Calculated properties

CH₃CH₂OH(ad) → CH₂CH₂OH(ad) + H(ad) on EtCp/Ru(0001) (EtCp precoverage 1.9 × 10¹⁴ cm⁻²), simulation cell of 1.59 nm² in the surface plane / rev-vdW-DF2 (remark: this method missed its lab check on clean surfaces' barriers; it binds differently on the clean surface; the clean surface's cell may differ in width) / ΔETS relative to the clean surface (gas-phase reference for both) 0.49 eV
surface reaction SiH₄_ads → SiH₃_ads + H_ads on Mo(110) with 10.7 × 10¹⁴ cm⁻² of preadsorbed O, simulation cell of 1.12 nm² in the surface plane / rev-vdW-DF2 (remark: this method missed its lab check on clean surfaces' barriers; the layer has a lower arrangement that the search missed; it binds differently on the clean surface; the clean surface's value is doubtful) / ΔETS relative to the clean surface (gas-phase reference for both) 2.22 eV